RaMo₃Se₃ (space group No. 176) by r2SCAN+rVV10 → net magnetic moment μ 0.0 μB/atom